Crystal  Space group  Case  Functional  Remark  Change in relaxed work of separation per Re atom (bulk-to-surface segregation energy, negative if embrittling) [eV]  Relative change in relaxed W_sep vs. the pure crystal [%]
cubic Ir (iridium)  Fm-3m  brittle cleavage along a (111) sheet of Re solutes occupying Ir lattice sites, rhenium sheet concentration 3.91/nm², equivalent to 1 in every 4 primitive planar cells, neutral supercell, split at an interlayer distance of 2.22 Å  PBEsol on rescaled r2SCAN geometries  the same calculation in r2SCAN missed its lab check  0.39  4.6